Calculated properties

formula	system	functional	remark	quadrupole coupling C_Q of ¹⁷O [MHz]
amorphous InGaZnO4	O atom (bonded to 1 In, 1 Ga and 2 Zn; 2.70 Å from the defect) at interstitial H (charge -1; as a hydroxyl; nearest metals Ga at 2.7 Å, In at 2.8 Å, In at 2.8 Å, Zn at 2.9 Å and In at 2.9 Å)	LAK on r2SCAN geometries	such values missed their lab check; a learned potential made the glass; it may ionize in a larger cell; metals trap two of the electrons, and in HSE06 such forms are almost never as stable as charge +1	-3.00